Calculated properties

1. rutile TiO2 supercell (8 formula units) containing 1 oxygen vacancy and 2 Ga substituting for Ti, most stable configuration found, (110)-oriented film, -2% in-plane biaxial strain, Cm symmetry: r²SCAN+rVV10 (remark: not checked against measurements; for one orientation of the dopants) average Ga bond length 1.896 Å, shortest nearest-neighbour bond length at Ga sites 1.857 Å, effective coordination number (ECoN) of Ga 5, Δr_max(Ga) from the ideal site 0.38 Å, average Ti bond length 1.918 Å, shortest nearest-neighbour bond length at Ti sites 1.727 Å